[SCAN0] In₄PAsBiSb in Pm (remark: doubtful: it includes the strain energy of another functional's geometry): E_mix (ref. In₄PAsSb₂ and In₄PAsBi₂, both Amm2) = 4.900 meV/atom